formula  case  functional  remark  ΔETS (vs. separated reactants) [eV]  activation energy from the adsorbed state [eV]
amorphous Si3N4 film surface with NH2 and NH site densities of 4.3 and 4.3 nm⁻², respectively  reaction [C6H5S]* + MoCl5 → Cl* + [C6H5S]MoCl4 at a full inhibitor layer of benzenethiol (bound by PhSH + NH2* → C6H5S* + NH3; 3.4 per nm²), less one molecule per cell,, 1.16 nm² cell  rev-vdW-DF2//r2SCAN+rVV10  not checked against measurements; from a constrained structure, not a true saddle; its edge-sharing tetrahedra may be unusually reactive; one patch of a glass that a learned potential made; the slab has a lower form  0.99  2.11